compound	symmetry	method	result
orthorhombic As1 Ca1 Na1 O4	Pnma	DFT-r2SCAN	me* (DOS) 0.49 m_e; 300 K effective density of conduction-band states NC 8.7e+18 cm^-3; gap to the next-higher conduction band 1.16 eV; hole effective mass 6.8 m_e; density of states effective mass of holes 9.3 m_e; valence-band effective DOS at 300 K 7.2e+20 cm^-3
rhombohedral La1 O3 Sc1	R-3c	DFT-r2SCAN	me* (DOS) 2.8 m_e; 300 K effective density of conduction-band states NC 1.1e+20 cm^-3; gap to the next-higher conduction band 0.14 eV; hole effective mass 1.1 m_e; density of states effective mass of holes 1.0 m_e; valence-band effective DOS at 300 K 2.7e+19 cm^-3
InGaZrBr6	P-31c	r²SCAN+rVV10	me* (DOS) 5.6 m_e; 300 K effective density of conduction-band states NC 3.3e+20 cm^-3; gap to the next-higher conduction band 0.00 eV; hole effective mass 1.0 m_e; density of states effective mass of holes 1.3 m_e; valence-band effective DOS at 300 K 3.6e+19 cm^-3
monoclinic C14H16N2S2	P2_1/c	r²SCAN+rVV10	me* (DOS) 2.0 m_e; 300 K effective density of conduction-band states NC 7.1e+19 cm^-3; gap to the next-higher conduction band 0.08 eV; hole effective mass 16 m_e; density of states effective mass of holes 14 m_e; valence-band effective DOS at 300 K 1.3e+21 cm^-3
TlSmTe2	R-3m	r²SCAN+rVV10	me* (DOS) 2.3 m_e; 300 K effective density of conduction-band states NC 8.8e+19 cm^-3; gap to the next-higher conduction band 0.79 eV; hole effective mass 0.22 m_e; density of states effective mass of holes 0.21 m_e; valence-band effective DOS at 300 K 2.5e+18 cm^-3
tetragonal Cu2 Fe1 Ge1 Te4	I-42m	r²SCAN+rVV10	me* (DOS) 2.3 m_e; 300 K effective density of conduction-band states NC 8.8e+19 cm^-3; energy offset of the next same-spin conduction band 0.39 eV; hole effective mass 0.59 m_e; density of states effective mass of holes 0.67 m_e; valence-band effective DOS at 300 K 1.4e+19 cm^-3
rhombohedral ordered Hg0.5Zn0.5O	R-3m	DFT-r2SCAN	me* (DOS) 0.38 m_e; 300 K effective density of conduction-band states NC 6e+18 cm^-3; gap to the next-higher conduction band 4.35 eV; hole effective mass 1.3 m_e; density of states effective mass of holes 6.0 m_e; valence-band effective DOS at 300 K 3.7e+20 cm^-3
Cs3Sn2I2Cl5	I4/mmm	r²SCAN+rVV10	me* (DOS) 0.82 m_e; 300 K effective density of conduction-band states NC 1.9e+19 cm^-3; gap to the next-higher conduction band 0.00 eV; hole effective mass 0.26 m_e; density of states effective mass of holes 0.61 m_e; valence-band effective DOS at 300 K 1.2e+19 cm^-3
monoclinic Cd3 K2 O4	C2/c	DFT-r2SCAN	me* (DOS) 0.32 m_e; 300 K effective density of conduction-band states NC 4.5e+18 cm^-3; gap to the next-higher conduction band 2.89 eV; hole effective mass 3.4 m_e; density of states effective mass of holes 4.5 m_e; valence-band effective DOS at 300 K 2.4e+20 cm^-3
C18H14ClP	P-1	r²SCAN+rVV10	me* (DOS) 6.1 m_e; 300 K effective density of conduction-band states NC 3.7e+20 cm^-3; gap to the next-higher conduction band 0.01 eV; hole effective mass 17 m_e; density of states effective mass of holes 8.9 m_e; valence-band effective DOS at 300 K 6.7e+20 cm^-3
Na2SrCl4	Cmcm	r²SCAN+rVV10	me* (DOS) 0.76 m_e; 300 K effective density of conduction-band states NC 1.7e+19 cm^-3; gap to the next-higher conduction band 0.17 eV; hole effective mass 2.6 m_e; density of states effective mass of holes 2.8 m_e; valence-band effective DOS at 300 K 1.2e+20 cm^-3
Ca3Fe2N4	Imm2	DFT-r2SCAN	me* (DOS) 2.4 m_e; 300 K effective density of conduction-band states NC 9.2e+19 cm^-3; energy offset of the next same-spin conduction band 0.24 eV; hole effective mass 6.4 m_e; density of states effective mass of holes 7.7 m_e; valence-band effective DOS at 300 K 5.3e+20 cm^-3